crystal & space group & case & method & remark & result \\
\hline
pyrite-type PdN$_2$ & - & (001)-oriented surface, 12.1 Å slab & HSE06 & - & calculated electronic band gap 0.00 eV \\
Pb4SnSe2Te3 & C2/m & (010) surface, 8.9 Å film & HISS & - & calculated minimum direct energy gap 1.635 eV \\
MgLa$_2$Cu$_2$ & P4/mbm & (101)-oriented surface, 5.2 Å slab & PBEsol & - & E$_{surf}$ 1.08 J m⁻² \\
Nb$_3$Mn$_8$In & P3m1 & W incorporated on the Nb sublattice ($\mathrm{W_{Nb}}$) (next to 1 In, 12 Mn and 3 Nb), site fraction 1/9 & r2SCAN & doubtful: it includes the strain energy of another functional's geometry & substitution energy 0.61 eV \\
Sc$_6$ReO$_{12}$ & R$\bar{3}$ & - & vdW-DF-cx & - & net spin moment 0.05 μB per atom \\
Mn5Si3-type V$_5$Si$_3$ & - & Ti incorporated on the vanadium sublattice ($\mathrm{Ti_{V}}$) (15-fold site), site fraction 1/20 & r2SCAN & doubtful & unit-cell parameter a 7.097 Å; unit cell dimension c 4.811 Å; mean distance between the dopant and its 15 nearest neighbours 2.895 Å; volumetric strain based on volume per atom 0.527 % \\
Li$_6$Ba$_4$TaNbN$_8$ & C2 & - & LAK & doubtful: it includes the strain energy of another functional's geometry & ΔE$_f$ -1.01 eV/atom \\
MgCu$_5$ & F$\bar{4}$3m & neutral Cu vacancy ($\mathrm{V_{Cu}}$) (6-fold site), supercell size: 48 atoms & PBEsol & - & DOS near E$_F$ (about ±0.4 eV) 0.357 states/eV per atom \\